Calculated properties

a mean-field microkinetic model on rev-vdW-DF2 (worse than guessing on published processes) run on thermal-mode ALD of Mo5Si3, step 1 MoF5, step 2 SiCl4, step 3 H2, on the Si-terminated Mo5Si3(110) growth surface, doses: 10 Pa for 2 s then 100 Pa for 10 s then 100 Pa for 10 s, with 5 s purges (remark: this model missed its lab check; growth from the precursor alone may be false; saturation is unsure, as dense layers rebuild the surface; no growth of Mo5Si3; that may be false, as this functional puts deposition too far uphill) finished: net Mo growth per cycle (200 °C) = 0.00 atoms/nm², net Si growth per cycle (200 °C) = 0.00 atoms/nm², net Mo growth per cycle (300 °C) = 0.00 atoms/nm², net Si growth per cycle (300 °C) = 0.00 atoms/nm²
a mean-field microkinetic model on r²SCAN+rVV10//rev-vdW-DF2 (worse than guessing on published processes) run on thermal (plasma-free) ALD of Mo on the (111) face of molybdenum with each Mo((CH3)3CN)2(N(CH3)2)2 dose followed by a dose of HCOOH, doses: 10 Pa for 2 s then 100 Pa for 10 s, with 5 s purges (remark: this model missed its lab check; the model has no sink for the precursor's carbon, so any that stays limits growth; saturation is unsure, as dense layers rebuild the surface; self-limited growth, with solid MoC favoured) finished: net Mo growth per cycle (300 °C) = 0.39 atoms/nm², net Mo growth per cycle (400 °C) = 0.25 atoms/nm²